Computed values

InGaZnO₄ in a low-density amorphous state at 5.53 g/cm³, O atom (bonded to 1 In, 1 Ga and 1 Zn; 2.71 Å from the defect) at an O vacancy holding one H (charge +1; as H on metal; the missing O was bonded to 1 In, 1 Ga and 2 Zn; nearest metals Ga at 1.9 Å, Zn at 2.0 Å, In at 2.3 Å, Zn at 2.6 Å and Ga at 3.5 Å) by r2SCAN (remark: such values missed their lab check; a learned potential made the glass) => ¹⁷O NMR quadrupolar coupling parameter C_Q 5.84 MHz, EFG asymmetry parameter η 0.72